First-principles data

* rhombohedral titanium chloride TiCl2 (R3m), two-dimensional structure, 1L: HSE06+BSE binding energy Eb of the lowest-energy direct exciton 0.761 eV, photon energy of the first optically allowed exciton resonance 0.987 eV
* monoclinic V-Co compound V3Co7 (C2/m): optPBE-vdW density of electronic states g(E) within roughly 0.4 eV on either side of the Fermi level 1.024 states/eV per atom
* tetragonal Ti-Mo-Ga compound TiMoGa (I4mm), Al_{Ga} center, substituted fraction x = 1/9: DFT (PBEsol) density of electronic states g(E) within roughly 0.4 eV on either side of the Fermi level 0.920 states/eV per atom
* hexagonal CaBSi (P-6m2): r2SCAN-L (remark: doubtful: it includes the strain energy of another functional's geometry) formation energy per atom -0.41 eV atom⁻¹
* tetragonal Hf-Nb-In compound Hf5NbIn2 (I4/mmm): r2SCAN meta-GGA unit cell dimension a 4.369 angstrom, c-axis length 18.11 angstrom, ρ 11.67 g/cm^3, average nearest-neighbor distance 3.090 angstrom, min. internuclear distance 3.090 angstrom
* rhombohedral nickel fluoride NiF3 (11-20) (R-3), 12.0 Å thick film: r2SCAN meta-GGA (remark: doubtful: the cells may be in different spin or electronic states, so their differences needn't come from the stated change) surface energy 0.88 J m⁻²
* tetragonal Ca-In-Ga compound CaIn2Ga2 (I4/mmm): r2SCAN meta-GGA unit cell dimension a 4.588 angstrom, c-axis length 11.25 angstrom
* tetragonal Mn-Fe-Pt-Ni compound MnFe2PtNi2 (110) (P4mm), 7.4 Å thick film: r2SCAN meta-GGA (remark: not the ground state) electron work function 4.64 eV